Computed values

Crystal, Symmetry, Method, Result
Rh2Zn, No. 71, DFT-r2SCAN, "spin polarisation of the current, negative for the minority spin 13 %; lowest plasma frequency of any direction 3.58 eV; highest plasma frequency of any direction 6.15 eV; resistivity times mean free path 9.0 10⁻¹⁶ Ω m²; resistivity times mean free path, along the best axis 5.9 10⁻¹⁶ Ω m²; resistivity times mean free path, along the worst axis 14.3 10⁻¹⁶ Ω m²"
PaNi3, No. 194, DFT-r2SCAN, "spin polarisation of the current, negative for the minority spin 0.00 %; lowest plasma frequency of any direction 2.48 eV; highest plasma frequency of any direction 4.06 eV; resistivity times mean free path 16.8 10⁻¹⁶ Ω m²; resistivity times mean free path, along the best axis 13.3 10⁻¹⁶ Ω m²; resistivity times mean free path, along the worst axis 34.8 10⁻¹⁶ Ω m²"
Cu3Zn2Ga, No. 51, DFT-r2SCAN, "spin polarisation of the current, negative for the minority spin 0.00 %; lowest plasma frequency of any direction 7.74 eV; highest plasma frequency of any direction 8.72 eV; resistivity times mean free path 8.9 10⁻¹⁶ Ω m²; resistivity times mean free path, along the best axis 8.0 10⁻¹⁶ Ω m²; resistivity times mean free path, along the worst axis 9.7 10⁻¹⁶ Ω m²"
Cu2CdZnTe4, No. 31, DFT-r2SCAN, "spin polarisation of the current, negative for the minority spin 0.00 %; lowest plasma frequency of any direction 2.69 eV; highest plasma frequency of any direction 3.24 eV; resistivity times mean free path 22.6 10⁻¹⁶ Ω m²; resistivity times mean free path, along the best axis 20.6 10⁻¹⁶ Ω m²; resistivity times mean free path, along the worst axis 27.5 10⁻¹⁶ Ω m²"
NaGeSi5, No. 62, DFT-r2SCAN, "spin polarisation of the current, negative for the minority spin 0.00 %; lowest plasma frequency of any direction 1.90 eV; highest plasma frequency of any direction 5.55 eV; resistivity times mean free path 24.3 10⁻¹⁶ Ω m²; resistivity times mean free path, along the best axis 13.1 10⁻¹⁶ Ω m²; resistivity times mean free path, along the worst axis 65.5 10⁻¹⁶ Ω m²"
Mg2HfB6, No. 191, DFT-r2SCAN, "spin polarisation of the current, negative for the minority spin 0.00 %"
Au2Al3, No. 164, r2SCAN+rVV10, "spin polarisation of the current, negative for the minority spin 0.00 %; root-mean-square Fermi velocity 10.70 10⁵ m/s; lowest plasma frequency of any direction 6.07 eV; resistivity times mean free path 12.2 10⁻¹⁶ Ω m²; resistivity times mean free path, along the best axis 11.2 10⁻¹⁶ Ω m²; resistivity times mean free path, along the worst axis 14.6 10⁻¹⁶ Ω m²"
Ag3CdIn4, No. 139, r2SCAN+rVV10, "spin polarisation of the current, negative for the minority spin 0.00 %; root-mean-square Fermi velocity 14.18 10⁵ m/s; lowest plasma frequency of any direction 8.55 eV; resistivity times mean free path 8.9 10⁻¹⁶ Ω m²; resistivity times mean free path, along the best axis 8.5 10⁻¹⁶ Ω m²; resistivity times mean free path, along the worst axis 9.7 10⁻¹⁶ Ω m²"
UOs2, Fd-3m, DFT-r2SCAN, "spin polarisation of the current, negative for the minority spin 5 %; lowest plasma frequency of any direction 2.68 eV; highest plasma frequency of any direction 2.68 eV; resistivity times mean free path 15.6 10⁻¹⁶ Ω m²; resistivity times mean free path, along the best axis 15.6 10⁻¹⁶ Ω m²; resistivity times mean free path, along the worst axis 15.6 10⁻¹⁶ Ω m²"
dimolybdenum phosphide, No. 11, DFT-r2SCAN, "spin polarisation of the current, negative for the minority spin 0.00 %; lowest plasma frequency of any direction 2.58 eV; highest plasma frequency of any direction 4.86 eV; resistivity times mean free path 14.7 10⁻¹⁶ Ω m²; resistivity times mean free path, along the best axis 9.2 10⁻¹⁶ Ω m²; resistivity times mean free path, along the worst axis 30.5 10⁻¹⁶ Ω m²"
Y2ScS3, P63/mmc, DFT-r2SCAN, "spin polarisation of the current, negative for the minority spin 0.00 %; lowest plasma frequency of any direction 3.86 eV; highest plasma frequency of any direction 4.42 eV; resistivity times mean free path 16.3 10⁻¹⁶ Ω m²; resistivity times mean free path, along the best axis 13.7 10⁻¹⁶ Ω m²; resistivity times mean free path, along the worst axis 18.0 10⁻¹⁶ Ω m²"
Sc13Ni4Ga3, No. 137, DFT-r2SCAN, "spin polarisation of the current, negative for the minority spin 0.00 %"
Hf3V, No. 63, DFT-r2SCAN, "spin polarisation of the current, negative for the minority spin 0.00 %; lowest plasma frequency of any direction 1.62 eV; highest plasma frequency of any direction 2.40 eV; resistivity times mean free path 30.6 10⁻¹⁶ Ω m²; resistivity times mean free path, along the best axis 24.1 10⁻¹⁶ Ω m²; resistivity times mean free path, along the worst axis 50.4 10⁻¹⁶ Ω m²"
B2 ScRu, Pm-3m, DFT-r2SCAN, "spin polarisation of the current, negative for the minority spin 0.00 %; lowest plasma frequency of any direction 7.64 eV; highest plasma frequency of any direction 7.64 eV; resistivity times mean free path 6.5 10⁻¹⁶ Ω m²; resistivity times mean free path, along the best axis 6.5 10⁻¹⁶ Ω m²; resistivity times mean free path, along the worst axis 6.5 10⁻¹⁶ Ω m²"
Cu3Se4, No. 166, DFT-r2SCAN, "spin polarisation of the current, negative for the minority spin 0.00 %; lowest plasma frequency of any direction 2.80 eV; highest plasma frequency of any direction 3.39 eV; resistivity times mean free path 16.8 10⁻¹⁶ Ω m²; resistivity times mean free path, along the best axis 16.1 10⁻¹⁶ Ω m²; resistivity times mean free path, along the worst axis 18.5 10⁻¹⁶ Ω m²"
W3O5(PO4)2, No. 2, r2SCAN+rVV10, "spin polarisation of the current, negative for the minority spin 58 %; root-mean-square Fermi velocity 5.43 10⁵ m/s; lowest plasma frequency of any direction 0.48 eV; resistivity times mean free path 37.9 10⁻¹⁶ Ω m²; resistivity times mean free path, along the best axis 20.5 10⁻¹⁶ Ω m²; highest plasma frequency 3.74 eV"